GGA-PBEsol predicts that AuGaPAs (No. 25) has a lowest zone-centre optic mode frequency (negative when imaginary) of 60.99 cm⁻¹. GFN1-xTB (tight binding) predicts that TiGe3C4 (No. 156) has a lowest zone-centre optic mode frequency (negative when imaginary) of 85.98 cm⁻¹. GGA-PBEsol gives ordered Cd0.75Zn0.25S (No. 215) ((001) plane strained biaxially by -1%) a lowest zone-centre optic mode frequency (negative when imaginary) of 52.27 cm⁻¹. PBE+D4 predicts that ordered CdS0.5Se0.5 (No. 156) (pressurized to 1 GPa) has a lowest zone-centre optic mode frequency (negative when imaginary) of 28.22 cm⁻¹. MACE-MPA-0 (machine-learned potential) gives ZnSnO3 (No. 155) a lowest zone-centre optic mode frequency (negative when imaginary) of 85.45 cm⁻¹. GGA-PBEsol gives KScMo2O8 (No. 164) (pressurized to 1.5 GPa) a lowest zone-centre optic mode frequency (negative when imaginary) of 19.15 cm⁻¹, an average high-frequency dielectric constant of 3.434, a n∞ (orientational average) of 1.853 and a ne − no of -0.088. GGA-PBEsol gives LiRh (No. 187) a lowest zone-centre optic mode frequency (negative when imaginary) of 181.2 cm⁻¹. MACE-MPA-0 (machine-learned potential) predicts that ordered Ta0.5Nb0.5Si2 (No. 3) has a lowest zone-centre optic mode frequency (negative when imaginary) of 123.4 cm⁻¹. DFT-LDA gives NiAs-type MnSe (+1% [1-100] uniaxial strain) a lowest zone-centre optic mode frequency (negative when imaginary) of 106.4 cm⁻¹. Stillinger-Weber (force field) predicts that CdZn3Se3Te (Pmm2) has a lowest zone-centre optic mode frequency (negative when imaginary) of 62.34 cm⁻¹. PET-OMAD-S (machine-learned potential) predicts that ordered W0.75Mo0.25O3 (No. 75) (ε_biax = -3% in the (001) plane, all other strains zero) has a lowest zone-centre optic mode frequency (negative when imaginary) of -52.27 cm⁻¹. When unstrained SrTiO3 (Pm-3m) is measured, the electronic permittivity is 6.2 (from n squared). GGA-PBE gives cubic SrTiO3 ((001) plane strained biaxially by -0.5%) a lowest zone-centre optic mode frequency (negative when imaginary) of -146.3 cm⁻¹ and an average high-frequency dielectric constant of 6.321. GGA-PBEsol predicts that Ga2NP (P3m1) has a lowest zone-centre optic mode frequency (negative when imaginary) of 89.17 cm⁻¹. GGA-PBE gives RuAl2 (I4/mmm) a lowest zone-centre optic mode frequency (negative when imaginary) of 244.6 cm⁻¹. GGA-PBEsol gives AgAsO3 (R3m) a lowest zone-centre optic mode frequency (negative when imaginary) of -138.8 cm⁻¹. MACE-MPA-0 (machine-learned potential) gives LuScAl2O6 (No. 225) a lowest zone-centre optic mode frequency (negative when imaginary) of -348.1 cm⁻¹. PET-OMAD-S (machine-learned potential) predicts that a sheet of GeSnS2Se2 has a lowest zone-centre optic mode frequency (negative when imaginary) of 72.93 cm⁻¹. r2SCAN+rVV10 predicts that MoAsBr (R3m) has a lowest zone-centre optic mode frequency (negative when imaginary) of 145.0 cm⁻¹. CHGNet 0.3.0 (machine-learned potential) predicts that ordered Sn0.5Ge0.5O2 (No. 65) has a lowest zone-centre optic mode frequency (negative when imaginary) of 97.51 cm⁻¹. PET-OMAD-S (machine-learned potential) gives a free-standing 2D crystal of GeSb2SeTe3 (biaxially strained in plane by +1%) a lowest zone-centre optic mode frequency (negative when imaginary) of 37.68 cm⁻¹. MACE-MPA-0 (machine-learned potential) gives TaMoIr3Co3 (Pm) a lowest zone-centre optic mode frequency (negative when imaginary) of 87.35 cm⁻¹. GFN1-xTB (tight binding) predicts that GaAs (No. 194) (remark: doubtful: it relaxed to a cell whose proportions differ from the given one's by over 8%) has a lowest zone-centre optic mode frequency (negative when imaginary) of -82.10 cm⁻¹. PET-MAD-S 1.6 (machine-learned potential) predicts that Bi2ScIn3N6 (No. 5) has a lowest zone-centre optic mode frequency (negative when imaginary) of -111.8 cm⁻¹. PW91 gives CoAgZn2 (No. 123) (ε_biax = +1% in the (001) plane, all other strains zero) a lowest zone-centre optic mode frequency (negative when imaginary) of 91.37 cm⁻¹.